H2 adsorbed on a-HfO2 (6.7 OH/nm²) bearing O-MoH(C5H5)2* formed by O-H* + Cp2MoH2 → O-MoH(C5H5)2* + H2 (1.19 nm² cell) was studied in transition-state theory on HSE06-D3(BJ)//r2SCAN+rVV10 (remark: not checked against measurements; one patch of a glass that a learned potential made; the reference surface relaxed to a lower form), where its lg(k_des/s⁻¹), molecular desorption, T = 150 °C equals 12.7, its lg(k_des/s⁻¹), molecular desorption, T = 250 °C equals 12.8, its lg(k_des/s⁻¹), molecular desorption, T = 350 °C equals 12.9 and its lg(k_des/s⁻¹), molecular desorption, T = 450 °C equals 12.9.